bare tungsten(110), reaction AlMe3 → AlMe2* + Me* (AlMe3 = trimethylaluminium) at a full inhibitor layer of acetic acid (bound by AcOH → C2H3O2* + ½ H2; 7.4 per nm²), less one molecule per cell,, 1.48 nm² periodic slab model
functional: r²SCAN+rVV10
remark: not checked against measurements; from a constrained structure, not a true saddle; the inhibitors move aside, over an unknown barrier; the true top may be higher
TS energy relative to separated reactants: 0.98 eV
activation barrier relative to the adsorbed state: 1.42 eV

BiH2 + H⁺ + 2e⁻ channel in the electron ionization of gas-phase BiH3
functional: B2GP-PLYP-D3(BJ)//ωB97X-D3(BJ)
remark: not checked against measurements
0 K thermochemical limit for the reaction: 15.96 eV

Mg on Sn's site in free-standing monolayer 1T-SnS2
functional: dielectric-dependent range-separated hybrid r²SCAN
remark: one charge is never the lowest in HSE06 (negative U); such values missed their lab check
transition level ε(-/0) measured from the VBM: 2.47 eV
transition level ε(-/0) measured down from the CBM: 1.11 eV
(0/-1) transition level referenced to vacuum: -5.55 eV
transition level ε(2-/-) measured from the VBM: 2.09 eV
transition level ε(2-/-) measured down from the CBM: 1.49 eV
(-1/-2) transition level referenced to vacuum: -5.94 eV

Ce-doped polar orthorhombic Hf0.25Zr0.75O2 (Pca2₁) with Ce on 6.25% of cation sites, unstressed, one Zr23Hf7Ce2O64 SQS, +P to −P along the lowest unconstrained path located, 32 f.u. switched
functional: HSE06 on r²SCAN+rVV10 geometries
computed bandgap energy (at the transition state): 4.09 eV

the 180° domain wall on (10-10) in wurtzite ZnO, the zigzag inversion boundary IDB*
functional: r²SCAN+rVV10
remark: not checked against measurements; small changes of the gap are unreliable
computed bandgap energy (of a single domain, on the supercell's k-mesh): 1.21 eV
computed bandgap energy (with the walls, on the supercell's k-mesh): 1.20 eV
VBM position relative to the single-domain VBM: 0.04 eV
change in conduction band minimum from the single-domain value: 0.03 eV

Al(NMe2)3 adsorbed on bare Ir(111), adsorbed without dissociation, 0.98/nm²
functional: r²SCAN+rVV10
E_def,surf: 0.34 eV
adsorbate distortion energy: 2.39 eV
adsorbate-surface interaction energy E_int at the adsorbed geometry: -6.62 eV
nonlocal dispersion contribution to the adsorption energy: -1.15 eV

T-phase (P42/nmc) ZrO2 (112) film with 8 layers of metal ions and vacuum on both sides, indexed with a = 3.6 Å, b = 3.6 Å, c = 5.2 Å, clean slab biaxially strained by +3%
functional: PBEsol on r²SCAN+rVV10 geometries
remark: not checked against measurements; it may have no barrier to the lower form; only metastable
surface energy γ (mean of both faces, relative to the equally strained crystal): 1.47 J m⁻²
relative energy (unstrained monoclinic P21/c bulk taken as zero): 579.4 meV per cation
magnitude of the vacuum-level offset between the two faces: 0.01 eV

XeF2 adsorbed on Mo(110)-(2×1)-O with 0.5 ML O in threefold hollows, coverage 0.89 per nm², reacted: split into Xe (unbound) and 2 × F (on Mo), 2 Xe-F bonds opened
functional: r²SCAN+rVV10
nonlocal dispersion contribution to the adsorption energy: -0.36 eV